First-principles data

When PtCo$_{2}$W (I$\bar{4}$m2) (no spin) is calculated with DFT-PBEsol, the cell length a is 3.643 Å, the c is 7.564 Å, the crystallographic density D$_{x}$ is 16.43 g cm⁻³ and the nearest-neighbor distance averaged over all atoms is 2.576 Å.